DFT results

We ran HSE06 on N substituting for C (site 4 of 4) in Ta2TiC3 in P-3m1 (1 in 24) and found that its density of states within about 0.4 eV of the Fermi energy is 0.231 states/eV per atom.
When Sn5Ge7 in P-4m2 is calculated with TM, the density of states within about 0.4 eV of the Fermi energy is 0.096 states/eV per atom.
We ran PET-OMAD-S (machine-learned potential) on TiMo3 in Fm-3m and found that its E_form is -0.1 eV per atom.
When ZrTi3N4 in No. 47 is calculated with PBEsol, the mean atomic volume is 10 Å³/atom.